Calculated properties

At the r²SCAN level, Sn5Ge4Si7 (space group Pm) shows a length of lattice vector a of 7.142 Å, a lattice parameter b of 4.117 Å, a c-axis lattice parameter of 13.64 Å and a β (conventional cell) of 90.10 degrees. According to r²SCAN, substitutional aluminum on the zinc site (site 3 of 3) in Zn4PdBa2Ge3 (space group C222, no. 21) (site fraction 1/12) has a length of lattice vector a of 6.387 Å, a lattice parameter b of 6.395 Å, a c-axis lattice parameter of 10.46 Å, an average bond length at the dopant site (5 nearest neighbors) of 2.572 Å and a relative variation of the volume per atom of 0.413 %. At the GGA-PBEsol level, substitutional vanadium on the tin site in beta-SnTe (site fraction 1/16) shows a length of lattice vector a of 6.246 Å, an average bond length at the dopant site (6 nearest neighbors) of 2.891 Å and a relative variation of the volume per atom of -2.114 %. At the r²SCAN level, Rh3Sr2Sb4 (space group Fmmm, no. 69) shows a length of lattice vector a of 6.004 Å, a lattice parameter b of 10.64 Å, a c-axis lattice parameter of 13.49 Å, a density of 7.477 g/cm3, an avg. NN distance rNN of 2.815 Å and a shortest interatomic distance of 2.623 Å.